Compound  Space group  Case  observed  Method  Surface energy σ [J/m²]
orthorhombic AuBaSi (0 3 1)  Immm, No. 71  -  -  r2SCAN  0.7
bcc Be (2 1 1)  -  -  Be (hcp, P63/mmc): mean surface energy 1 J/m²  r2SCAN  1.6
cubic Ir4Ca3Ge4 (1 1 1)  I-43m, No. 217  -  -  r2SCAN+rVV10  1.6
RePd  P-6m2  (11-20) surface  -  r2SCAN+rVV10  3.1